Simulation summary

- Mg₂CaN₂ (P3̄m1): DFT-r2SCAN ρ 2.97 g/cc, formation energy with respect to competing phases -47 meV/atom, cohesive energy E_c 4.01 eV/atom
- Mg₃Se₂S (Cmc2₁): r²SCAN+rVV10 ρ 2.93 g/cc, formation energy with respect to competing phases 31 meV/atom, cohesive energy E_c 3.84 eV/atom
- Bi₄Y₂O₈Te (I4/mmm): r²SCAN+rVV10 ρ 7.38 g/cc, formation energy with respect to competing phases 0 meV/atom, cohesive energy E_c 5.05 eV/atom
- Au₄PtBa (P6̄m2): DFT-r2SCAN ρ 14.40 g/cc, formation energy with respect to competing phases 5 meV/atom, cohesive energy E_c 4.05 eV/atom, density of states at the Fermi level 0.22 per eV per atom
- BaCaTe2 (R-3m): r²SCAN+rVV10 ρ 4.82 g/cc, formation energy with respect to competing phases 25 meV/atom, cohesive energy E_c 4.36 eV/atom
- LuAg3Sc2S6 (P31m): DFT-r2SCAN ρ 5.05 g/cc, formation energy with respect to competing phases 6 meV/atom, cohesive energy E_c 4.66 eV/atom
- AuPd₂Y₇ (Cmc2₁): DFT-r2SCAN ρ 6.22 g/cc, formation energy with respect to competing phases 20 meV/atom, cohesive energy E_c 4.62 eV/atom, density of states at the Fermi level 0.94 per eV per atom
- CoGe₄As₂ (P3̄m1): DFT-r2SCAN ρ 5.42 g/cc, cohesive energy E_c 3.55 eV/atom, density of states at the Fermi level 0.324 per eV per atom
- SnIn₂Ir₂ (P6₃/mmc): DFT-r2SCAN ρ 11.84 g/cc, cohesive energy E_c 4.59 eV/atom, density of states at the Fermi level 0.457 per eV per atom
- TaCu₃Te₄ (P4̄3m): r²SCAN+rVV10 ρ 7.13 g/cc, formation energy with respect to competing phases -70 meV/atom, cohesive energy E_c 4.14 eV/atom
- InRh₂As (P2₁/c): DFT-r2SCAN ρ 9.67 g/cc, formation energy with respect to competing phases -8 meV/atom, cohesive energy E_c 4.58 eV/atom, density of states at the Fermi level 0.41 per eV per atom
- Ir₃K₂Ge₂As (Cmcm): DFT-r2SCAN ρ 8.03 g/cc, cohesive energy E_c 4.62 eV/atom, density of states at the Fermi level 0.169 per eV per atom